Calculated properties

Formula & Symmetry & System & Functional & Remark & Effective E_f of the defect in stoichiometric material at low T [eV] \\
\hline
orthorhombic CaSi & Cmcm & Si_i & RPBE + dilute-defect thermodynamics & not checked against measurements & 2.38 \\
tetragonal MoSi2 & I4/mmm & Si_i & RPBE + dilute-defect thermodynamics & not checked against measurements; may not be converged with the cell's size & 4.97 \\
OsAl & Pm-3m & interstitial Os & RPBE + dilute-defect thermodynamics & not checked against measurements; a host atom left its site as it relaxed; may not be converged with the cell's size & 6.13 \\
Mo5Si3 & I4/mcm & Mo vacancy, the 4b Mo site & r2SCAN + dilute-defect thermodynamics & not checked against measurements & 1.14 \\
monoclinic AlAu & P2_1/m & Al_i, cell with β = 92° & RPBE + dilute-defect thermodynamics & not checked against measurements & 1.73 \\
monoclinic AlCu & C2/m & Cu_Al, the 4i Al site whose nearest neighbor is Cu at 2.43 Å, cell with β = 125° & PBEsol + dilute-defect thermodynamics & not checked against measurements & 0.77 \\
ZrSi2 & Cmcm & off-center Zr on Si's site, the 4c Si site whose nearest neighbor is Si at 2.39 Å & PBEsol + dilute-defect thermodynamics & not checked against measurements & 3.91 \\
PdAl & P213 & Pd on Al's site & PBEsol + dilute-defect thermodynamics & not checked against measurements & 1.60 \\
Ru2Si & Pnma & Si on Ru's site, the 4c Ru site whose nearest neighbor is Si at 2.45 Å & PBEsol + dilute-defect thermodynamics & not checked against measurements & 1.02 \\
RuAl & Pm-3m & interstitial Al, having pushed one Ru off its site & RPBE + dilute-defect thermodynamics & not checked against measurements; may not be converged with the cell's size; may depend on the cell's size & 5.21 \\
tetragonal HfAl3 & I4/mmm & Al_Hf, D022 structure & r2SCAN + dilute-defect thermodynamics & not checked against measurements & 2.26 \\
hexagonal Ti5Si3 & P6_3/mcm & Si_i & RPBE + dilute-defect thermodynamics & not checked against measurements & 1.47 \\